Calculated properties

crystal  symmetry  functional  result
Br2 Cl1 Mn1 Rb1  R-3m  r²SCAN+U+rVV10  absolute value of eQV_zz/h at the chlorine nucleus 19.4 MHz; highest ν_NQR(Cl) 9.69 MHz
Al2 Ga2 La1  I4/mmm  r2SCAN  450 nm reflectance 56 %; 550 nm reflectance 57 %; 633 nm reflectance 61 %; 650 nm reflectance 62 %
Ir6 Ti5 Zr1  Immm  r2SCAN  unsigned on-site spin magnetic moment (Zr, w/ SOC) 0.23 Bohr magnetons
Cl6 Cu1 Ge1 Tl2  Fm-3m  r2SCAN  minimum Cu–Cl interatomic distance 2.44 Å; minimum Ge–Cl interatomic distance 2.51 Å; minimum Tl–Cl interatomic distance 3.50 Å
Sr2CaPt7Si2  R-3m  r2SCAN  mean imaginary dielectric constant ε₂ due to interband transitions at wavelengths of 800 to 2500 nm 39
Au3 Hf3 Ni2  P-62m  r2SCAN  V/N 17.0 Å³ per atom
Ca3 Ni2 P4 Zn2  P-3m1  r2SCAN  incompressibility 84 GPa
Ca3 P2 Zn4  P-62m  r2SCAN  average Bader charge of Ca 1.38 e; average Bader charge of Zn -0.23 e; average Bader charge of P -1.61 e